DFT results

Formula & Case & Theory & Remark & Result \\
\hline
amorphous SiO2 with 4.1 OH per nm² & reaction O-[C5H13O2Si]* + Hf(OtBu)4 → O-Hf(OtBu)3* + [C5H13O2Si]OtBu (Hf(OtBu)4 = tetrakis(tert-butoxo)hafnium) at a full inhibitor layer of trimethoxy(propyl)silane (bound by Si(nPr)(OMe)3 + H* → SiC5H13O2* + CH4O; 2.8 per nm²), less one molecule per cell,, 1.45 nm² cell & r²SCAN+rVV10 & not checked against measurements; one patch of a glass that a learned potential made; the slab has a lower form & energy of the adsorbed products relative to the separated reactants 0.33 eV \\
amorphous form of InGaZnO4 & In atom (bonded to 5 O; to 6 O without the defect; 2.47 Å from the defect) at an O vacancy (charge 0; the missing O was bonded to 3 In and 1 Zn; nearest metals Zn at 1.6 Å, In at 1.6 Å, In at 2.3 Å, In at 2.5 Å and Ga at 3.6 Å) & r²SCAN & not checked against measurements; a learned potential made the glass; with the core hole its sign may differ & initial-state In 1s core-level binding energy shift relative to the In average in the defect-free film 0.21 eV; In 1s binding energy shift in the initial-state approximation, relative to the same atom without the defect 0.34 eV \\
amorphous multicomponent oxide with In, Ga and Zn cations in a mole ratio of 5:1:6 & O atom (bonded to 1 In, 2 Ga and 1 Zn; 2.87 Å from the defect) at an O vacancy holding one H (charge +1; as H on metal; the missing O was bonded to 1 In, 1 Ga and 1 Zn; nearest metals Ga at 1.8 Å, Zn at 2.0 Å, In at 2.5 Å, Zn at 3.3 Å and In at 3.8 Å) & HSE06 on r²SCAN geometries & such values missed their lab check; a learned potential made the glass & oxygen-17 quadrupolar coupling C_Q 2.98 MHz \\
amorphous multicomponent oxide with In, Ga and Zn cations in a mole ratio of 1:2:1 & Ga atom (bonded to 5 O; 3.31 Å from the defect) at interstitial H (charge +1; as a hydroxyl; nearest metals Ga at 2.4 Å, In at 2.6 Å, In at 2.7 Å, In at 2.9 Å and In at 3.0 Å) & HSE06 on r²SCAN geometries & such values missed their lab check; a learned potential made the glass & ⁷¹Ga C_Q -25.0 MHz \\
P at the Ir Σ3 (112)[1-10] symmetric tilt GB (fcc) & on an Ir site at a distance of 1.4 Å from the grain boundary plane, 1 solute atom per 0.72 nm² of boundary & r²SCAN & this method missed its lab check & solute binding energy relative to a substitutional site in bulk Ir, negative if bound -0.81 eV \\
reaction MoCp(CO)2(NO)* → MoCp(CO)2* + NO* on Mo(110) precovered with 11.4 H per nm² & surface cell area 1.75 nm² & harmonic transition-state theory on optB88-vdW//rev-vdW-DF2 & the same calculation in rev-vdW-DF2 missed its lab check on clean surfaces' barriers; only an estimate, as no saddle converged; may be too fast, as any rise to the separated fragments isn't counted & log10 of the reactive sticking coefficient at 300 °C, neglecting site blocking by the layer 0.0 \\
β-Si3N4(10-10) slab capped with 4.5 NH2/nm² and 4.5 NH/nm² & etch step (*N)3Si(NH2) + H2O(g) → (*N)2Si(NH2)(OH) + *NH (H2O breaking the Si-N back bond), 1.32 nm² surface cell & HSE06-D3(BJ)//r²SCAN+rVV10 with a CCSD(T) cluster correction & not checked against measurements & reactant adsorption energy (negative if bound) -0.57 eV \\
MoO(OH)Br2 on Mo/N-terminated β-Mo2N(001) & - & rev-vdW-DF2 & - & minimum Mo-Mo bond length between adsorbate and surface 2.75 angstrom; d_min(Br–Mo), adsorbate Br to surface Mo 2.63 angstrom; d_min(O–Mo), adsorbate O to surface Mo 2.01 angstrom; length of the longest Mo-Br bond within the adsorbed species 2.66 angstrom; length of the longest Mo-O bond within the adsorbed species 2.05 angstrom; adsorbate O–H bond length 0.98 angstrom \\
W(110) (clean surface) & MoO2Cl2 adsorbed on a full inhibitor layer of butylphosphonic acid (bound by BuPO3H2 → PC4H10O3* + ½ H2; 5.4 per nm²), less one molecule per cell,, 1.48 nm² supercell & rev-vdW-DF2//r²SCAN+rVV10 & not checked against measurements; it binds more strongly between the inhibitors; the adsorbed precursor is ionized, so this holds only at about one per cell; the reference layer relaxed to a lower form & molecular adsorption energy, E(surface + molecule) − E(surface) − E(molecule) -1.16 eV \\
initially bare InP(110) surface at HF coverage of 4.1 nm⁻² & reaction HF(g) → HF(surface, split or whole), 1.47 nm² surface cell & HSE06//r²SCAN+rVV10 & r2SCAN+rVV10 missed its lab check on metals; a rebuilt layer, which a real surface needn't reach & ΔEr averaged over coverage from 0 to this value -0.90 eV; mean ΔE_rxn from 2.0 nm⁻² up to this coverage -0.94 eV \\
Ta(CH3C(CH2)(CH3)N)/Al3Ta(110) (Al-terminated) & - & optB88-vdW//rev-vdW-DF2 & the same calculation in rev-vdW-DF2 missed its lab check & ΔE_form (ref. Ta(s), CH4(g), NH3(g), H2(g)) 3.35 eV \\
free-standing 2H-MoS2 monolayer with an adsorbed Ag atom & - & r²SCAN+rVV10 + spin-orbit coupling & such values missed their lab check & transition level ε(+1/0) measured from the VBM 0.99 eV; transition level ε(+1/0) measured down from the CBM 0.74 eV; (+1/0) charge transition level relative to the vacuum level -5.13 eV; transition level ε(0/-1) measured from the VBM 2.11 eV; transition level ε(0/-1) measured down from the CBM -0.38 eV; (0/-1) charge transition level relative to the vacuum level -4.01 eV \\
indium zinc oxide (amorphous, 1 In per 1 Zn) & O atom (bonded to 2 In and 1 Zn; 3.63 Å from the defect) at an O vacancy holding one H (charge -1; as H on metal; the missing O was bonded to 2 In and 1 Zn; nearest metals In at 1.9 Å, Zn at 2.1 Å, In at 2.2 Å, In at 3.2 Å and Zn at 3.6 Å) & LAK on r²SCAN geometries & such values missed their lab check; a learned potential made the glass; the structure isn't a minimum in HSE06; it may ionize in a larger cell; metals trap two of the electrons, and in HSE06 such forms are almost never as stable as charge +1 & oxygen-17 quadrupolar coupling C_Q -3.66 MHz \\
ferroelectric orthorhombic HfO2 & carbon atom occupying a hafnium lattice site & r²SCAN & - & nearest-neighbor C-O distance (charge state -2) 1.30 angstrom; off-center displacement of C (charge state -2) 1.64 angstrom; nearest-neighbor C-O distance (charge state -3) 1.37 angstrom; off-center displacement of C (charge state -3) 1.57 angstrom \\
amorphous In-Ga oxide (In:Ga = 1:1) & O atom (bonded to 2 In and 1 Ga; 3.91 Å from the defect) at interstitial H (charge -1; as a hydroxyl; nearest metals Ga at 2.3 Å, In at 2.5 Å, In at 2.8 Å, In at 3.1 Å and In at 3.4 Å) & r²SCAN & not checked against measurements; a learned potential made the glass; metals trap two of the electrons, and in HSE06 such forms are almost never as stable as charge +1; includes a lasting rearrangement of the glass; without the cell's charged background, about 0.2 eV higher per unit of positive charge; with the core hole its sign may differ & initial-state O 1s core-level binding energy shift relative to the O average in the defect-free film -0.32 eV; O 1s binding energy shift in the initial-state approximation, relative to the same atom without the defect 0.11 eV \\
gas-phase elimination of an atomic bromine anion from ZrBr2⁻ to leave ZrBr & - & ωB97M-V//ωB97X-D3(BJ) & not checked against measurements; a ground state's spin is unsure & dissociation energy D_0 3.02 eV \\
the gas-phase dissociative ionization e⁻ + Si(CF3)F → SiF⁺ + CF3 + 2 e⁻ & - & CCSD(T)//ωB97X-D3(BJ) & not checked against measurements & thermodynamic threshold energy at 0 K 10.39 eV \\
Si-terminated ZrSi2(021) with one Zr atom 4.6 Å below the surface replaced by N & axes c < a < b, N relaxes off the site & BEEF-vdW on rescaled rev-vdW-DF2 geometries & the same calculation in rev-vdW-DF2 missed its lab check on pure metals & energy change on replacing one zirconium atom with nitrogen drawn from gaseous NH3 less 3/2 H2, the removed atom going to solid zirconium 4.63 eV \\
one Na atom on free-standing monolayer 1H-MoS2 with two neighbouring empty S columns & - & r²SCAN+rVV10 & this method missed its lab check & penetration transition-state energy vs. free atom 1.03 eV; transition-state energy for passing through the sheet, relative to bulk Na 2.16 eV; energy relative to an adatom on the pristine sheet at the transition state for passing through 2.52 eV \\
Ta,N-codoped polar orthorhombic ZrO2 (Pca2₁) with Ta on 6.25% of cation sites and N on 3.12% of anion sites & relaxed lattice parameters and positions (zero stress), one Zr30Ta2O62N2 SQS, no configurational averaging & HSE & not checked against measurements & Hill-averaged bulk modulus 207 GPa; Hill-averaged shear modulus 109 GPa \\
gaseous GeCl3(OSiMe3) & name: trichloro(trimethylsiloxy)germane & ωB97M-V//ωB97X-D3(BJ) & - & weight of Cl-centered 3p orbitals in the relaxed anion's excess-electron orbital 47 %; weight of Ge-centered 4s orbitals in the relaxed anion's excess-electron orbital 30 %; weight of Ge-centered 4p orbitals in the relaxed anion's excess-electron orbital 14 %; root-mean-square radius of the excess electron's orbital at the optimized anion geometry 2.2 angstrom \\
Si & substitutional arsenic, Δμi = 0 for all elements, relative to the elemental phases & rev-vdW-DF2 with HSE06 band edges & not checked against measurements & energy of defect formation with the Fermi level at the gap centre 0.18 eV; most stable charge state with the Fermi level at midgap 1 e \\
hydroxyl-covered (0001) face of alpha-Al2O3 with 15.3 bridged OH groups/nm² & band of the Al-O stretch of OH bonded to two Al (one mode per cell) at the reacting site after the step O-H* + MoF6 → O-MoF5* + HF, cell area 1.4 nm² & r²SCAN+rVV10 & not checked against measurements; the product may have lower forms; less sure, as it couples to atoms that were held & absolute IR intensity A per cell (E-field perpendicular to the surface) 1.7 km/mol \\
monoclinic β-Ga2O3 (C2/m) with 2.5% of the Ga atoms replaced by Si (9.5×10²⁰ cm⁻³) & neutral dopant in a periodic supercell, site coordinated by 4 O, undoped r2SCAN lattice parameters, without SOC & r²SCAN & the same calculation in HSE06 missed its lab check & EF − E_VBM 3.987 eV; shift of the absorption edge to higher energy 1.029 eV; m*e,opt 0.428 m_e; plasma energy Ep without background dielectric screening 1.75 eV \\